r2SCAN meta-GGA gives Cu solute at the Σ3 (112)[1-10] STGB in fcc Al (1 solute atom per 0.78 nm²) (remark: not checked against measurements) a free-surface segregation energy from a substitutional site in bulk Al (negative if bound) (solute at its most stable site on either fracture surface) of -0.04 eV.